Calculated properties

Task: estimate the DFT-r2SCAN result for delafossite CoO₂Pd [#166] (biaxially strained by +0.8% in the (101̄0) plane).
Answer: lowest optical phonon at the zone centre (negative if imaginary) 160.2 cm⁻¹